Computed values

crystal, symmetry, functional, remark, bulk over shear modulus, longitudinal sound speed [km/s], transverse sound speed [km/s], mean sound speed [km/s], Debye temperature [K], minimum lattice thermal conductivity [W/(m K)]
Ca2ZnIn3, Pmm2, DFT-r2SCAN, "metallic, and in good metals electrons carry most of the heat", 1.43, 3.98, 2.39, 2.65, 268, 0.56
tetragonal BaMg4Sn2, "P42/mnm, #136", DFT-r2SCAN, "metallic, and in good metals electrons carry most of the heat", 1.71, 4.22, 2.42, 2.69, 265, 0.55
Nb5W4, I4/mmm, DFT-r2SCAN, "metallic, and in good metals electrons carry most of the heat", 3.32, 4.96, 2.30, 2.59, 300, 0.81
La2Ir4AlSi3, P-4m2, DFT-r2SCAN, "metallic, and in good metals electrons carry most of the heat", 2.87, 4.80, 2.34, 2.63, 300, 0.77
ScMg4In5, P4/mmm, DFT-r2SCAN, "metallic, and in good metals electrons carry most of the heat", 2.62, 3.85, 1.94, 2.17, 229, 0.54
orthorhombic Y3Rh2Si2, "Pbcm, #57", DFT-r2SCAN, "metallic, and in good metals electrons carry most of the heat", 2.20, 5.14, 2.73, 3.05, 333, 0.79
orthorhombic NiPt3, "Pmmm, #47", DFT-r2SCAN, "metallic, and in good metals electrons carry most of the heat", 3.41, 4.32, 1.98, 2.23, 274, 0.78
cubic Gd4CoCd, "F-43m, #216", DFT-r2SCAN, "metallic, and in good metals electrons carry most of the heat", 2.09, 3.11, 1.68, 1.88, 188, 0.41
pyrochlore Hg2Mn2SF6, -, r2SCAN+U, -, 3.68, 4.32, 1.93, 2.18, 262, 0.74
orthorhombic ZrNiZn2, "Cmcm, #63", DFT-r2SCAN, "metallic, and in good metals electrons carry most of the heat", 2.98, 5.00, 2.41, 2.71, 327, 0.90
rhombohedral Na8Si7O18, "R-3m, #166", DFT-r2SCAN, -, 1.83, 8.66, 4.87, 5.42, 723, 2.1
orthorhombic Fe3Al2B2, "Cmmm, #65", DFT-r2SCAN, "metallic, and in good metals electrons carry most of the heat", 1.41, 7.65, 4.62, 5.11, 706, 2.0
tetragonal LaCoN, "P42/mmc, #131", DFT-r2SCAN, "metallic, and in good metals electrons carry most of the heat", 2.33, 5.39, 2.82, 3.15, 367, 0.94
rhombohedral BaMg(SO4)2, "R-3, #148", DFT-r2SCAN, -, 1.54, 5.29, 3.12, 3.45, 441, 1.2
orthorhombic La5Al2Te2, "Cmce, #64", r2SCAN+rVV10, "metallic, and in good metals electrons carry most of the heat", 2.24, 3.72, 1.97, 2.20, 206, 0.42
TaMoCN, Imm2, DFT-r2SCAN, "metallic, and in good metals electrons carry most of the heat", 1.35, 7.75, 4.73, 5.22, 708, 2.0